First-principles data

When In$_{3}$GaAl$_{2}$As$_{6}$ (No. 21) is calculated with AM05, the electron effective mass is 0.04 m_e.

We ran HSE06 on CsS$_{3}$I (No. 160) and found that its calculated band gap is 2.47 eV.